First-principles data

DFT-r2SCAN predicts that ordered In0.5Al0.5P (No. 115) (-0.8% biaxial strain parallel to (001)) has a lowest optical phonon at the zone centre (negative if imaginary) of 105.9 cm⁻¹.
MACE-MPA-0 (machine-learned potential) predicts that RbLiTa2O6 (No. 155) has a lowest optical phonon at the zone centre (negative if imaginary) of -202.8 cm⁻¹.